Computed values

| compound | symmetry | theory | remark | ΔE_mix vs. Pm-3m Cu3Ga and Pm-3m Au3Ga [meV atom⁻¹] |
|---|---|---|---|---|
| orthorhombic Ga2Au3Cu3 | Fmmm, No. 69 | PET-OMAD-S (machine-learned potential) | doubtful: the cell and its end members may not have kept one structure | -1.462 |